Calculated properties

With r2SCAN+rVV10, we obtain for SiMe3F adsorbed on α-cristobalite SiO2(101) with 4.9 single silanols per nm² (coverage 0.61 per nm², intact) a surface preparation energy (distortion to the adsorption geometry) of 0.10 eV, an adsorbate preparation energy of 0.03 eV, an adsorbate-surface interaction energy relative to the deformed fragments of -0.71 eV and a nonlocal dispersion component of E_ads of -0.23 eV.
With PBEsol, we obtain for Sn migration by the interstitial mechanism in HfO2 in Pca21 (path: the lowest for long-range travel along one line, charge +4) (remark: depends on the cell's size; not checked against measurements) an E_mig of 2.37 eV, a volume of migration, defined as +∂Em/∂p of -1.6 Å^3, a dE_m/dε for in-plane biaxial strain, (001) plane (ε > 0 in tension) of 33 meV/% and a slope of the hopping barrier versus tensile strain for uniaxial loading along [100] of 1 meV/%.
With harmonic transition-state theory on rev-vdW-DF2, we obtain for the elementary step *SiH₃N(C(CH₃)(NCH(CH₃)₂))(CH(CH₃)₂) → *iPr-amd + *SiH₃ on δ-Ni₂Si(100) (Ni-terminated, axes b < a < c) (iPr-amd: N,N'-diisopropylacetamidinate) (remark: this method missed its lab check on barriers; it probably has a faster way to split) a lg(k_fwd/s⁻¹) at 200 °C of 1.8, a lg(k_fwd/s⁻¹) at 300 °C of 3.7, a lg(k_fwd/s⁻¹) at 400 °C of 5.0, a log10 of the reverse rate constant in s⁻¹ at 300 °C, per site at unit coverages of -1.5 and a log10 of the fraction of gas-phase collisions with the surface that lead to reaction at 300 °C of 0.0.
Calculations on the first intermediate in the aqueous cleavage of the Si-O bond of Si(OPO(OH)2)(OSiH3)2-OSiH3 (a cluster model of SiO2) by water (helped by H3PO4) (3 further explicit waters, etchant at 1 mol/L, associative path; at this point: adduct) with B3LYP-D4/C-PCM yield a silicon–oxygen separation along the bond to the leaving group of 1.625 angstrom.
With optB88-vdW//r2SCAN+rVV10, we obtain for the reaction O-H* + SiMe3(NMe2) → O-SiMe3* + HNMe2 (SiMe3(NMe2) = (dimethylamino)trimethylsilane) on hydroxylated hexagonal La2O3(0001), with 10.0 OH per nm² (1.20 nm² cell) (remark: r2SCAN+rVV10 missed its lab check on barriers; the slab has a lower form; the surface has many forms, and lower ones may exist) an ETS − EIS, with the adsorbed state as initial state (IS) of 1.10 eV and an ETS − E(separated reactants) of 0.22 eV.
With ωB97M-V//ωB97X-D3(BJ), we obtain for gaseous Pd(hfac)2 (name: bis(hexafluoroacetylacetonato)palladium) an O 2p character of the orbital vacated on vertical ionization of 40 %, a C 2p character of the orbital vacated on vertical ionization of 38 %, a Pd 4d character of the orbital vacated on vertical ionization of 20 % and a root-mean-square orbital radius r_rms of the electron removed by vertical ionization of 2.4 angstrom.
With LC-ωPBE-D3(BJ)/SMD//B3LYP-D4, we obtain for the aqueous Al(OH)₂(H₂O)-OAl(OH)₂(H₂O) + NH₃ reaction (Al–O cleavage, Al₂O₃ cluster model) (pathway with the entering group first bound to the metal, at 1 M etchant with 3 more explicit waters) (remark: this method missed its lab check; the metal has fewer neighbors than in many solids, so may react far more easily than its film; the metal may hold too few waters; ωB97M-V's barriers on metals are below measured ones; forms with a further bridge, which can be much lower, were left out) a Gibbs free energy barrier at 25 °C (largest rise from the reactants or any preceding minimum) of 51.6 kJ mol⁻¹ and a log10 of the pseudo-first-order Eyring rate constant per bond in s⁻¹ at 25 °C and 1 mol/L etchant of 3.8.
Calculations on interstitial H near the a-HfO₂/a-InGa₃Zn₂O₈ interface (0.6 Å inside a-InGa₃Zn₂O₈ from interface 2, coordinated by 1 O (q = +1) or by 1 Ga and 1 Hf (q = -1)) with HISS (remark: one site in one model; one charge is only metastable; the glass itself may hold the carrier; the same calculation in HSE06 missed its lab check) yield a trap energy ET − EV for the +1/-1 transition, with respect to the a-InGa₃Zn₂O₈ valence band of 3.96 eV.
Calculations on the point defect Ptᵢ in α-silicon nitride with HSE06 (remark: a lower state may be missing; this method missed its lab check on levels) yield a zero-phonon line (ZPL) for electron capture at q = +1 of 3.95 eV, a dFC (electron capture, initial charge state +1) of 1.01 eV, an average phonon energy for electron capture in charge state +1 of 67 meV, a configuration-coordinate crossing-point barrier for electron capture by the +1 charge state of 2.13 eV, a luminescence band maximum for radiative capture of an electron by the defect with charge +1 of 2.94 eV and an emission linewidth at 300 K for electron capture by the +1 charge state of 0.66 eV.
With PBEsol, we obtain for Ga₂Ir in Cmcm, No. 63 (r2SCAN-relaxed structure, a < c < b) a G/A (ballistic) across (111) of 0.537 ×10¹⁵ S/m².
Calculations on the N_O–C_Al pair in α-alumina in R3̄c, No. 167 (charge -1, spin 1/2, about C1 symmetry, nucleus: Al with 5 O at 1.76 to 2.08 Å and 1 N at 1.99 Å, 2.96 Å from the atom with the most spin) with HSE06 (remark: this charge is never the stable one) yield a ²⁷Al nuclear quadrupole coupling constant (NQCC) of -5.02 MHz, an EFG asymmetry parameter η of 0.88, a net spin within the atom's Voronoi cell of 0.021 electrons, a s contribution to the site's PAW-sphere spin magnetisation of 0.007 electrons, a p contribution to the site's PAW-sphere spin magnetisation of 0.008 electrons and a d contribution to the site's PAW-sphere spin magnetisation of 0.003 electrons.
Calculations on the aqueous equilibrium [MoO2(OH)2(H2O)] + Cl⁻ + H⁺ ⇌ [MoO2Cl(OH)(H2O)2] with DLPNO-CCSD(T)/CBS//B3LYP-D4 plus ωB97M-V/SMD solvation with no outer waters and a literature proton hydration energy (remark: not checked against measurements, and ωB97M-V/SMD's mean absolute error on binding constants is 8.1 log units) yield a log K value for the reaction at 25 °C of 7.7.